According to DD-PBE0, a peroxo species hosting self-trapped holes (charge state +2) in reduced-density a-InGaZnO₄ (5.24 g/cm³) (within a few Å of a VBM O site, initial bond lengths: O–Ga 1.88 Å, O–Zn 1.90 Å, O–In 2.06 Å) (remark: a learned potential made the glass; not checked against measurements, and a related check on crystals missed; a single hole may be bound too weakly; one site in one model) has an effective correlation energy U of -0.37 eV.